DFT results

oxygen on the Pt(111)-supported Ru monolayer following 30 L O₂ exposure at 400 K / BEEF-vdW (VASP) / differential O adsorption energy at the final coverage: -2.13 eV / mean adsorption energy of oxygen: -2.52 eV
oxygen adlayer formed by exposing Al(111) to 10 langmuirs of O₂ at 450 K / r2SCAN (VASP) / differential O adsorption energy at the final coverage: -5.05 eV / mean adsorption energy of oxygen: -4.96 eV
oxygen adlayer formed by exposing Ti(0001) to 143 langmuirs of O₂ at 400 K / r2SCAN (VASP) / differential O adsorption energy at the final coverage: -4.74 eV / mean adsorption energy of oxygen: -5.85 eV
oxygen adlayer formed by exposing Ir(111) to 100 langmuirs of O₂ at 300 K / PET-MAD (a learned potential) / differential O adsorption energy at the final coverage: -2.13 eV / mean adsorption energy of oxygen: -2.44 eV